When CH3N(C)CH2CN(CH3)CH3* + O* -> CH3N(C)CH2CN(CH2)CH3* + OH* on Ni (111) is calculated with harmonic transition-state theory on optB88-vdW//rev-vdW-DF2 (remark: the same calculation in rev-vdW-DF2 missed its lab check on barriers), the log10 of the forward rate constant in s⁻¹ (200 °C, per site at unit coverages) is 0.0, the log10 of the forward rate constant in s⁻¹ (300 °C, per site at unit coverages) is 2.5, the log10 of the forward rate constant in s⁻¹ (400 °C, per site at unit coverages) is 4.2 and the log10 of the backward rate constant in s⁻¹ (300 °C, per site at unit coverages) is 3.4.
We ran r2SCAN on Co on W's site in W (space group Im-3m) (remark: the same calculation in PBEsol missed its lab check) and found that its relaxation volume is -3.4 Å³, its slope of the formation energy with tensile biaxial strain in the (110) plane is 81 meV/% and its slope of the formation energy with tensile strain under uniaxial stress along [100] is 32 meV/%.